Within DFT-r2SCAN, rhombohedral MgHf₂N₂ (R-3m) is found to have a shear elastic modulus of 82 GPa and a modulus of elasticity of 209 GPa.
Within r2SCAN+rVV10, orthorhombic PaS₂I (Cmcm) is found to have a shear elastic modulus of 21 GPa and a modulus of elasticity of 53 GPa.
rhombohedral ThPa₂C₂O₃ (R3m) was studied in DFT-r2SCAN, where its shear elastic modulus equals 80.2 GPa and its modulus of elasticity equals 211 GPa.
Within DFT-r2SCAN, monoclinic strontium tellurite (P2₁/c) is found to have a shear elastic modulus of 28 GPa and a modulus of elasticity of 71 GPa.
Within r2SCAN+rVV10, monoclinic Tl₆Cd₂Br₃Cl₇ (Cm) is found to have a shear elastic modulus of 9 GPa and a modulus of elasticity of 23 GPa.
Within DFT-PBEsol, tetragonal NbIr (P4/mmm) is found to have a shear elastic modulus of 117 GPa and a modulus of elasticity of 309 GPa. In the lab, it shows a Young's modulus of 268 GPa (L1_0).
Within r2SCAN+rVV10, cubic MgPtTe (F-43m) is found to have a shear elastic modulus of 29 GPa and a modulus of elasticity of 79 GPa.
Within r2SCAN+rVV10, orthorhombic Nb₆I₁₃F (Aea2) is found to have a shear elastic modulus of 10 GPa and a modulus of elasticity of 25 GPa.
Within r2SCAN+rVV10, triclinic zinc iodide (P1) is found to have a shear elastic modulus of 9 GPa and a modulus of elasticity of 23 GPa.
Within r2SCAN+rVV10, trigonal Bi₁₄SnTcAs₈S₁₂ (P3m1) is found to have a shear elastic modulus of 26 GPa and a modulus of elasticity of 64 GPa.
rhombohedral barium metasilicate (R-3m) was studied in DFT-r2SCAN, where its shear elastic modulus equals 95 GPa and its modulus of elasticity equals 236 GPa.
hexagonal magnesium boron nitride was studied in DFT-r2SCAN, where its shear elastic modulus equals 42 GPa and its modulus of elasticity equals 110 GPa.
La5Si4 (Pnma) was studied in DFT-r2SCAN, where its shear elastic modulus equals 28 GPa and its modulus of elasticity equals 71 GPa.
Within r2SCAN+rVV10, tetragonal Cd₄Te₂SeS (I-42m) is found to have a shear elastic modulus of 14 GPa and a modulus of elasticity of 38 GPa.
rhombohedral Ti₂FeCo₃ (R-3m) was studied in DFT-r2SCAN, where its shear elastic modulus equals 72 GPa and its modulus of elasticity equals 187 GPa.
Within DFT-r2SCAN, tetragonal YHfAu₅ (P4/nmm) is found to have a shear elastic modulus of 42 GPa and a modulus of elasticity of 115 GPa.